With DFT-r2SCAN, we obtain for LuSb2O4I [P4/mmm] an electrons per atom (filled shells, Sb 5p) of 1.5, a band centre from the valence band top (filled shells, Sb 5p) of -4.68 eV, an electrons per atom (filled shells, O 2p) of 5.0, a band centre from the valence band top (filled shells, O 2p) of -4.25 eV, an electrons per atom (filled shells, I 5p) of 5.4 and a band centre from the valence band top (filled shells, I 5p) of -1.79 eV. With r2SCAN shifted to the HSE06 gap + SOC, we obtain for FrTaF6 [R-3] a refractive index at 589 nm (across c) of 1.51 and a refractive index at 589 nm (along c) of 1.53. With DFT-r2SCAN, we obtain for tetragonal BaSrAl [I4mm] a resistivity times mean free path along worst axis of 41.3 ×10⁻¹⁶ Ω m² and a spin polarisation of current of 2 %. Calculations on Cr2NiRh [Pmmn] with DFT-r2SCAN yield a volume of 13 Å³/atom. Calculations on rhombohedral Ag6Se2ClF [R3] with DFT-r2SCAN yield a hole mass (in the ab plane) of 2.0 m_e and a hole mass (along c) of 2.5 m_e. With r2SCAN+rVV10, we obtain for monoclinic Hg2Cl5 [C2/c] a nearest neighbours (Cl–Cl) of 2.23 Å and a nearest neighbours (Hg–Cl) of 2.31 Å. With DFT-r2SCAN, we obtain for LaHfFe10 [Pmmm] a states at the Fermi level per eV per atom of its element (La 5d) of 0.42, a states at the Fermi level per eV per atom of its element (La 4f) of 0.081, a states at the Fermi level per eV per atom of its element (Hf 5d) of 0.37 and a states at the Fermi level per eV per atom of its element (Fe 3d) of 0.52. Calculations on monoclinic FrHgF4 [C2/c] with DFT-r2SCAN yield a mean electron effective mass of 5.30 m_e. Calculations on tetragonal Ca2MgAu3Ga4 [P-4m2] with DFT-r2SCAN yield a mean Bader charge (Ca) of 1.43 e, a mean Bader charge (Mg) of 1.52 e, a mean Bader charge (Au) of -1.36 e and a mean Bader charge (Ga) of -0.07 e. Calculations on rhombohedral La4MgIn2 [R-3m] with DFT-r2SCAN yield a largest spin moment within a sphere of 0.27 μB. With r2SCAN shifted to the HSE06 gap, we obtain for monoclinic LaCeBeN3 [P2_1/m] a refractive index at long wavelengths of 2.86, an electronic permittivity of 8.15, a refractive index at 589 nm of 3.41, a birefringence at long wavelengths of 0.146, a birefringence at 589 nm of 0.263 and an onset of direct absorption at 1 per μm of 1.86 eV. Calculations on monoclinic La6RuAg2 [P2_1/c] with DFT-r2SCAN yield a net magnetic moment of 0.1 μB/atom. With r2SCAN+rVV10, we obtain for triclinic C26H24Cl2CoN4O8 [P-1] an electron mass (at 3° from a) of 3.5 m_e and an electron mass (at 11° from the normal to the ac plane) of 32 m_e. With DFT-r2SCAN, we obtain for monoclinic Li4RhSiO6 [C2] a site moments (Rh) of 0.50 μB. Calculations on C2H13B11KNO [C2/m] with r2SCAN+rVV10 yield a formation energy of -0.3 eV/atom. Calculations on hexagonal CaAgSb [P-62m] with DFT-r2SCAN yield a states at the Fermi level per eV per atom of its element (Ca 3d) of 0.002, a states at the Fermi level per eV per atom of its element (Ag 4d) of 0.001, a states at the Fermi level per eV per atom of its element (Sb 5s) of 0.00 and a states at the Fermi level per eV per atom of its element (Sb 5p) of 0.005. Calculations on monoclinic Ca4PdGa [C2/c] with DFT-r2SCAN yield a states at the Fermi level of 0.60 per eV per atom. Calculations on monoclinic AuBS2 [C2/c] with r2SCAN+rVV10 yield a mean electron effective mass of 1.40 m_e. With DFT-r2SCAN, we obtain for monoclinic Cu2InS3 [Cc] a formation energy of -0.5 eV/atom. Calculations on Hf8Bi [I4/mmm] with DFT-r2SCAN yield a computed band gap of 0.0 eV. With DFT-r2SCAN, we obtain for tetragonal Sc2AgIn [P4/mmm] an interband ε2 (3 eV) of 9.4 and an interband ε2 (5 eV) of 9.5. Calculations on monoclinic Cu2PtF6 [C2/c] with r2SCAN+rVV10 yield a bulk modulus of 63 GPa. Calculations on CoMnFeO4 [P4122] with r2SCAN+U shifted to the HSE06 gap yield a refractive index at long wavelengths of 2.20, an electronic permittivity of 4.83, a refractive index at 589 nm of 2.34, a birefringence at long wavelengths of 0.200, a birefringence at 589 nm of 0.270 and an onset of direct absorption at 1 per μm of 2.35 eV. With DFT-HSE06, we obtain for orthorhombic LuPa2O6 [Immm] a computed band gap of 0.0 eV. Calculations on monoclinic LiIn5I6 [C2/m] with r2SCAN+rVV10 yield a mean Bader basin volume (Li) of 4.4 Å³, a mean Bader basin volume (In) of 30.4 Å³ and a mean Bader basin volume (I) of 46.3 Å³. Calculations on monoclinic Sn2SiSe4 [Cm] with r2SCAN+rVV10 shifted to the HSE06 gap yield a refractive index at long wavelengths of 3.23, an electronic permittivity of 10.4, a refractive index at 589 nm of 3.93, a birefringence at long wavelengths of 0.917, a birefringence at 589 nm of 1.679 and an onset of direct absorption at 1 per μm of 1.39 eV. With r2SCAN shifted to the HSE06 gap, we obtain for Na5Tb4Si4O16F [I-4] a refractive index at 589 nm (across c) of 1.72 and a refractive index at 589 nm (along c) of 1.71. With r2SCAN+rVV10, we obtain for monoclinic Mg2Te3 [C2/c] an electrons per atom (filled shells, Te 5s) of 1.9, a band centre from the valence band top (filled shells, Te 5s) of -10.65 eV, an electrons per atom (filled shells, Te 5p) of 4.9 and a band centre from the valence band top (filled shells, Te 5p) of -2.21 eV. Calculations on cubic Bi2Rh2O7 [Fd-3m] with DFT-r2SCAN yield a permittivity at 633 nm (ε1) of 3.8 and a permittivity at 633 nm (ε2) of 1.8. With r2SCAN+rVV10, we obtain for monoclinic K3TlIn2Cl6 [C2/m] an electrons per atom (filled shells, K 3p) of 6.0, a band centre from the valence band top (filled shells, K 3p) of -12.38 eV, an electrons per atom (filled shells, Tl 6s) of 1.9, a band centre from the valence band top (filled shells, Tl 6s) of -3.57 eV, an electrons per atom (filled shells, Tl 6p) of 0.8 and an electrons per atom (filled shells, In 5s) of 1.9. With DFT-r2SCAN, we obtain for InPuF6 [Fm-3m] a mean electron effective mass of 6.50 m_e. Calculations on triclinic Li2Sn3(P2O7)2 [P-1] with DFT-r2SCAN yield a formation energy of -2.1 eV/atom.